Calculated properties

DFT-HSE06 gives Ti on Hf's site next to interstitial H in HfO2 (space group Pca21) (charge -2, spin 1/2, about C1 symmetry, nucleus: O with 1 Ti at 2.12 Å and 3 Hf at 2.13 to 2.23 Å, 2.12 Å from the atom with the most spin) (remark: the electron may be partly the host's own) an isotropic ¹⁷O hyperfine coupling a of 2.92 MHz, an axial ¹⁷O hyperfine coupling b (A∥ = a + 2b) of -1.80 MHz, a quadrupole coupling eQVzz/h of ¹⁷O of -0.98 MHz, a field-gradient asymmetry η of 0.61 and a net spin on the atom (in its Voronoi cell) of 0.014 electrons.

PBEsol ΔSCF on r2SCAN+rVV10 geometries predicts that a Mo atom (in C6H18MoN3; bonded to 3 N, and to O of the surface) of the adsorbed product of the step O-H* + Mo(NMe2)4 → O-Mo(NMe2)3* + HNMe2 on α-cristobalite SiO2(101) with 4.9 single silanols per nm² (coverage 0.61 per nm²) (remark: its lab check passed, but had no case like this; its calibration, in a metal, may not carry over; the product may have lower forms; less sure for a transition metal in a compound) has a core-level Mo 3d5/2 binding energy (from the vacuum level of the adsorbate-free surface, calibrated to one measured line) of 234.29 eV.